DFT results

r2SCAN+rVV10 gives the TaNiB<sub>2</sub>(201) surface (Pnma) (non-spin-polarized) a surface energy of 3.42 J/m².

DFT-r2SCAN gives the Pt<sub>5</sub>HgP(001) surface (P4/mmm) a surface energy of 1.33 J/m².

DFT-r2SCAN gives the Sr<sub>2</sub>TmBiO<sub>6</sub>(11-3) surface (P2<sub>1</sub>/c) a surface energy of 1.28 J/m².

DFT-r2SCAN predicts that the Zn<sub>18</sub>NiW<sub>17</sub>N<sub>36</sub>(01-11) surface (P3m1) (non-spin-polarized) (remark: may be polar) has a surface energy of 2.08 J/m².

DFT-r2SCAN predicts that the CaCu<sub>2</sub>Si(011) surface (Pnma) has a surface energy of 0.94 J/m².

r2SCAN+rVV10 gives the TaCu(102) surface (P4/nmm) a surface energy of 2.57 J/m².

DFT-r2SCAN predicts that the Mg<sub>2</sub>RhZn<sub>3</sub>(21-31) surface (R-3m) has a surface energy of 1.32 J/m².

DFT-r2SCAN gives the Nd<sub>3</sub>SbO<sub>7</sub>(110) surface (Cmcm) (remark: may be polar) a surface energy of 1.67 J/m².

r2SCAN+rVV10 predicts that the ordered Cs<sub>0.75</sub>Na<sub>0.25</sub>Te(112) surface (Immm) has a surface energy of 0.24 J/m².

DFT-r2SCAN gives the (20-21) facet of CrAs (chromium arsenide) (P6<sub>3</sub>/mmc) a surface energy of 1.48 J/m².

r2SCAN+rVV10 gives the (11-26) surface of CdIn4As4Se (R3m) a surface energy of 0.84 J/m².

r2SCAN+rVV10 predicts that the BaMn<sub>2</sub>O<sub>4</sub>(101) surface (Pbcm) has a surface energy of 0.94 J/m².

DFT-r2SCAN predicts that the ordered ZnTe<sub>0.75</sub>S<sub>0.25</sub>(110) surface (P-43m) has a surface energy of 0.31 J/m².

r2SCAN+rVV10 predicts that the Sr<sub>2</sub>BeO<sub>3</sub>(001) surface (C2/c) (remark: may be polar) has a surface energy of 1.69 J/m².

DFT-r2SCAN gives the cubic perovskite cesium calcium fluoride(210) surface (Pm-3m) a surface energy of 0.59 J/m².

r2SCAN+rVV10 predicts that the BaGaBi<sub>2</sub>(100) surface (I4/mmm) has a surface energy of 0.48 J/m².

r2SCAN+rVV10 predicts that the (102) surface of Zn2SnGeAs4 (I-4) has a surface energy of 0.85 J/m².

r2SCAN+rVV10 gives the (110) surface of Ra3Sn2S7 (P21/c) a surface energy of 0.53 J/m².

DFT-r2SCAN predicts that the orthorhombic NdNiO<sub>3</sub>(001) surface has a surface energy of 1.52 J/m².

DFT-PBEsol predicts that the (100) surface of Ti2CuGa (P4/mmm) has a surface energy of 1.90 J/m².

DFT-r2SCAN gives the YB<sub>2</sub>C<sub>2</sub>(101) surface (P4/mbm) a surface energy of 1.91 J/m².

DFT-r2SCAN predicts that the LiThCu<sub>4</sub>(311) surface (F-43m) has a surface energy of 1.38 J/m².

r2SCAN+rVV10 gives the Al<sub>8</sub>BiAs<sub>7</sub>(311) surface (F-43m) a surface energy of 1.10 J/m².

DFT-r2SCAN gives the (0001) surface of YInTe2 (R-3m) a surface energy of 0.14 J/m².

DFT-r2SCAN predicts that the (112) surface of Fe7Al (I4/mmm) has a surface energy of 2.44 J/m².

DFT-r2SCAN gives the (10-11) surface of GaZr4N3 (P63/mmc) a surface energy of 1.98 J/m².

DFT-r2SCAN predicts that the (310) facet of CeGeO<sub>4</sub> (cerium(IV) germanate) (I4<sub>1</sub>/amd) has a surface energy of 0.91 J/m².

DFT-r2SCAN predicts that the (11-26) surface of LiWO3 (R3c) has a surface energy of 1.30 J/m².

r2SCAN+rVV10 gives the ordered Sn<sub>0.5</sub>Ge<sub>0.5</sub>O<sub>2</sub>(110) surface (P-42<sub>1</sub>m) a surface energy of 1.40 J/m².

DFT-r2SCAN predicts that the (11-1) surface of Hf3ZrO (Cm) has a surface energy of 2.07 J/m².

DFT-r2SCAN predicts that the (113) surface of TbAu2Al2 (P4/nmm) has a surface energy of 1.36 J/m².

DFT-r2SCAN gives the Ti<sub>8</sub>C<sub>3</sub>N<sub>2</sub>(221) surface (C2/m) a surface energy of 2.01 J/m².